DFT results

According to DFT-r2SCAN, the (001) rock-salt thorium monocarbide surface [Fm-3m, no. 225] (film 7.9 angstroms in thickness) has a D(E) averaged from about 0.2 eV below to about 0.2 eV above EF of 0.368 states/eV per atom. At the HSE12 level, a (111)-oriented slab of Y2Ni6B (approximately 9 Å thick, indexed in the unit cell of the ordered structure) shows a D(E) averaged from about 0.2 eV below to about 0.2 eV above EF of 0.356 states/eV per atom. At the vdW-DF-cx level, Y2ZnIn [P4/mmm, no. 123] shows a D(E) averaged from about 0.2 eV below to about 0.2 eV above EF of 0.747 states/eV per atom and an avg. Fermi velocity vF of 3.207 10⁵ m/s. At the r2SCAN+rVV10 level, the (110) WRh surface [P4/mmm, no. 123] (film 5.8 angstroms in thickness) shows a D(E) averaged from about 0.2 eV below to about 0.2 eV above EF of 0.996 states/eV per atom. According to r2SCAN+rVV10, the (100) YbRu2Si2 surface [I4/mmm, no. 139] (film 6.2 angstroms in thickness) (remark: doubtful) has a D(E) averaged from about 0.2 eV below to about 0.2 eV above EF of 0.497 states/eV per atom. According to mBEEF, the (100) La8AgGa2 surface [C2/m, no. 12] (film 18.1 angstroms in thickness) has a D(E) averaged from about 0.2 eV below to about 0.2 eV above EF of 1.168 states/eV per atom. At the DFT-PBEsol level, the (010) La3In2Ga2 surface [C2/m, no. 12] (film 8.3 angstroms in thickness) shows a D(E) averaged from about 0.2 eV below to about 0.2 eV above EF of 0.945 states/eV per atom. According to TM, the (010) surface of Sc3SiSe2 [C2/c] (5.7 Å film) has a D(E) averaged from about 0.2 eV below to about 0.2 eV above EF of 0.585 states/eV per atom.